A neutral Zr vacancy defect (next to 2 C and 4 N) in Zr2CN (P4/mmm) (32-atom supercell) was studied in r2SCAN+SOC, where its average DOS within approximately ±0.4 eV of the Fermi level equals 0.189 states/eV per atom.
Within PBE, substitutional Nb on the Ta site (6-fold site) in Ti3Ta3Al2C4 (P-3m1) (1 out of 12) is found to have an average DOS within approximately ±0.4 eV of the Fermi level of 0.306 states/eV per atom.
Ni substituting for Pt in Pt (Fm-3m) (3.7% Ni) was studied in LAK, where its average DOS within approximately ±0.4 eV of the Fermi level equals 1.509 states/eV per atom.
S substituting for N in TaNbVN3 (P-6) (16.7% S) was studied in PBE, where its average DOS within approximately ±0.4 eV of the Fermi level equals 0.401 states/eV per atom.
A neutral O interstitial in NbWS4 (P-6m2) (24-atom supercell) was studied in GFN1-xTB (tight binding), where its average DOS within approximately ±0.4 eV of the Fermi level equals 0.454 states/eV per atom.
Within PBEsol, substitutional S on the Te site in NiAs-type ScTe (P6_3/mmc) (5.56% S-doped, under +1% (0001) epitaxial strain) is found to have an average DOS within approximately ±0.4 eV of the Fermi level of 0.738 states/eV per atom.
Within PBE, TiTa2NbO8 (C2/m) is found to have an average DOS within approximately ±0.4 eV of the Fermi level of 0.551 states/eV per atom.
Within r2SCAN+rVV10, Ge substituting for Si in YSi2 (P6/mmm) (25% Ge) is found to have an average DOS within approximately ±0.4 eV of the Fermi level of 0.479 states/eV per atom.
Within r²SCAN, CsCl-type LiPd (Pm-3m) is found to have an average DOS within approximately ±0.4 eV of the Fermi level of 0.298 states/eV per atom.
Within r²SCAN, hexagonal close-packed Os is found to have an average DOS within approximately ±0.4 eV of the Fermi level of 0.562 states/eV per atom.
A neutral Zr-on-Ti antisite (site 2 of 3) in ZrTi3Si4 (Pm) (32-atom cell) was studied in r²SCAN (remark: doubtful: the average over energy may be far from the value at the Fermi level itself, and can even change the other way), where its average DOS within approximately ±0.4 eV of the Fermi level equals 0.355 states/eV per atom.
Within PBEsol, Lu substituting for Zr in ZrMoS4 (Pmmn) (1 in 4) is found to have an average DOS within approximately ±0.4 eV of the Fermi level of 0.571 states/eV per atom.
A neutral Ir vacancy in Re3Ir (I4/mmm) (32-atom cell) was studied in r²SCAN, where its average DOS within approximately ±0.4 eV of the Fermi level equals 0.735 states/eV per atom.
The (10-10) facet of hcp Al (P6_3/mmc) (film thickness 4.9 Å) was studied in MS2, where its average DOS within approximately ±0.4 eV of the Fermi level equals 0.473 states/eV per atom.
Within PBEsol, TiVMn2B2 (Fmm2) is found to have an average DOS within approximately ±0.4 eV of the Fermi level of 0.856 states/eV per atom, a spin polarisation of the electronic states near the Fermi level of 3.07 %, a largest local spin magnetic moment μ_spin of 0.309 μ_B and an enthalpy of mixing ΔH_mix from the Fmmm end members VMnB and TiMnB of 11.81 meV atom⁻¹.
Within r2SCAN+rVV10, ThRu2Ge2 (I4/mmm) is found to have an average DOS within approximately ±0.4 eV of the Fermi level of 0.433 states/eV per atom.